{"compound": "Ti₂Pt₂GaSb (titanium platinum gallium antimonide)", "space_group": "I4̄2d", "system": "substitutional Nb on the Ti site, 1 out of 8", "method": "r²SCAN+rVV10", "calculated max. energy gap near E_F [eV]": 0.911, "calculated energy gap between occupied and unoccupied states [eV]": 0.000}